compound & symmetry & functional & remark & result \\
\hline
SrCrSnAs2 & Cmcm & DFT-r2SCAN & - & maximum local magnetic moment 3.15 Bohr magnetons; μ_0M 0.00 T; unsigned degree of spin polarisation at E_F 0.00 %; magnetic energy difference ΔE = E_other − E_FM (lowest-energy other order) -201 meV per magnetic atom \\
HfFeB2 & Pnma & DFT-r2SCAN & - & maximum local magnetic moment 1.54 Bohr magnetons; μ_0M 0.00 T; unsigned degree of spin polarisation at E_F 0.00 %; magnetic energy difference ΔE = E_other − E_FM (lowest-energy other order) -80 meV per magnetic atom \\
In2RuO6 & P42/mnm & DFT-r2SCAN & the magnetic order is undecided & maximum local magnetic moment 1.10 Bohr magnetons; μ_0M 0.21 T; unsigned degree of spin polarisation at E_F 96 %; magnetic energy difference ΔE = E_other − E_FM (lowest-energy other order) 0.0 meV per magnetic atom \\
FePb2Sb & C2/m & r2SCAN+rVV10 & the magnetic order is undecided & maximum local magnetic moment 2.93 Bohr magnetons; unsigned degree of spin polarisation at E_F 21 % \\
ZnFe2GeN4 & Pc & DFT-r2SCAN & - & maximum local magnetic moment 3.29 Bohr magnetons; μ_0M 0.00 T \\
CaYFeO4 & P4/nmm & r2SCAN+U & - & maximum local magnetic moment 3.80 Bohr magnetons; μ_0M 0.00 T; magnetic energy difference ΔE = E_other − E_FM (lowest-energy other order) -259 meV per magnetic atom \\
Lu3Fe2Si2As & Cmcm & DFT-r2SCAN & - & maximum local magnetic moment 2.49 Bohr magnetons; μ_0M 0.00 T; unsigned degree of spin polarisation at E_F 0.00 %; magnetic energy difference ΔE = E_other − E_FM (lowest-energy other order) -20 meV per magnetic atom \\
Fe3CoSb4 & P-3m1 & DFT-r2SCAN & - & maximum local magnetic moment 2.60 Bohr magnetons; μ_0M 0.00 T; unsigned degree of spin polarisation at E_F 0.00 %; magnetic energy difference ΔE = E_other − E_FM (lowest-energy other order) -32 meV per magnetic atom \\
CoVWN4 & Ima2 & DFT-r2SCAN & - & maximum local magnetic moment 2.08 Bohr magnetons; μ_0M 0.02 T; unsigned degree of spin polarisation at E_F 45 % \\
Li5Ba4B30 & P4/m & DFT-r2SCAN & the magnetic order is undecided & maximum local magnetic moment 0.06 Bohr magnetons; μ_0M 0.03 T; unsigned degree of spin polarisation at E_F 2 % \\
Y2Fe3CoGe4 & C222 & DFT-r2SCAN & the magnetic order is undecided & maximum local magnetic moment 2.63 Bohr magnetons; μ_0M 0.00 T; unsigned degree of spin polarisation at E_F 0.00 %; magnetic energy difference ΔE = E_other − E_FM (lowest-energy other order) -2.4 meV per magnetic atom \\
MnCu4C2S2 & P1 & r2SCAN+rVV10 & - & maximum local magnetic moment 4.21 Bohr magnetons; μ_0M 0.00 T; unsigned degree of spin polarisation at E_F 0.00 %; magnetic energy difference ΔE = E_other − E_FM (lowest-energy other order) -128 meV per magnetic atom \\